First-principles data

intermetallic HfLi3AuHg (P3m1) | MACE-MPA-0 (machine-learned potential) (remark: doubtful: the cell and its end members may not have kept one structure) | energy of mixing from HfAu4Hg and HfLi4Hg in the C2/m structure -241.9 meV/atom